Computed values

compound; symmetry; case; method; remark; highest optical phonon frequency at Γ [1/cm]
krypton (Kr); Pm-3n; at 3 GPa; rVV10; without LO-TO splitting; 157